Computed values

Li4OBr2 (I4/mmm, tetragonal) by SevenNet-0 (machine-learned potential) → formation energy -1.72 eV/atom
aluminum monotelluride (P63/mmc, hexagonal) by RPA@r2SCAN → formation energy -0.30 eV/atom
AlMg2Si (Amm2, orthorhombic) by DFT (r2SCAN) → formation energy -0.01 eV/atom
Ga2RuHf3 (P4/mmm, tetragonal) by DFT (PBEsol) → formation energy -0.46 eV/atom
double perovskite MgBa2TeO6 by DFT (LDA) → formation energy -2.68 eV/atom
Sn3PtLa (I4mm, tetragonal) by DFT (r2SCAN) → formation energy -0.70 eV/atom
ZnIn2SiTe4 (I-42m, tetragonal) by BEEF-vdW → formation energy -0.24 eV/atom
KAgZn3O4 (Cm) by DFT (PBEsol) → formation energy -1.16 eV/atom
Al2NiCo (Pmc21, orthorhombic) by DFT (r2SCAN) → formation energy -0.41 eV/atom
Sn3PtS4Se2Te2 (P1) by PET-OMat-S+D3(BJ) (machine-learned potential) → formation energy -0.38 eV/atom
Ag2Na2SeTe (P-6m2, hexagonal) by AM05 (remark: doubtful: it includes the strain energy of another functional's geometry) → formation energy -0.50 eV/atom
TiRh4Zn2Al (P4/mmm) by MS-PBEl (remark: doubtful: it includes the strain energy of another functional's geometry) → formation energy -0.85 eV/atom
CaSrBa2S4 (Cmmm, orthorhombic) by DFT (LDA) → formation energy -2.40 eV/atom
SnHg2SiP4 (I-4, tetragonal) by DFT (r2SCAN) → formation energy -0.06 eV/atom
Au3PSe4 (I-42m, tetragonal) by DFT (PBEsol) → formation energy 0.09 eV/atom
YLaSe3 (Pnma, orthorhombic) by mBEEF → formation energy -2.17 eV/atom